First-principles data

formula & system & theory & remark & change in apparent activation energy relative to the clean surface, both measured from the gas phase [eV] \\
\hline
the reaction Ru(EtCp)(dmpd)* → Ru(cyclo[C(CHCH3)CHCHCHCH])(dmpd)* + H* on Ru(0001) precovered with 1.3 dmpd per nm² & 1.59 nm² cell, dmpd: 2,4-dimethylpentadienyl & rev-vdW-DF2 & this method missed its lab check on clean surfaces' barriers; it binds differently on the clean surface & 0.55 \\
splitting of an adsorbed H₂ molecule into 2 H adatoms on Cl-precovered Rh(111), Cl coverage 7.0 nm⁻² & lateral cell area: 1.01 nm² & optB88-vdW//rev-vdW-DF2 & the same calculation in rev-vdW-DF2 missed its lab check on clean surfaces' barriers; it binds differently on the clean surface & 0.61 \\
decomposition of adsorbed Mo(CO)₂ to adsorbed Mo(CO) and adsorbed CO on Mo(110) with 10.7 preadsorbed N atoms per nm² & lateral cell area: 1.12 nm² & RPBE//rev-vdW-DF2 & the layer has a lower arrangement that the search missed; the barrier may be too high, as the path starts above the reactants' lowest state; the surface itself rearranges; the layer rearranges into a higher form than its reference, and a lower one may exist; the clean surface's value is doubtful & 2.37 \\
reaction Ni(acac)2* → Ni(CH3C(O)CC(CH3)O)(acac)* + H* on Al/Ni-terminated NiAl(110) precovered with 12.2 Al per nm² & 1.64 nm² cell, acac: acetylacetonate & r2SCAN+rVV10//rev-vdW-DF2 & the same calculation in rev-vdW-DF2 missed its lab check on clean surfaces' barriers; it binds differently on the clean surface & -1.98 \\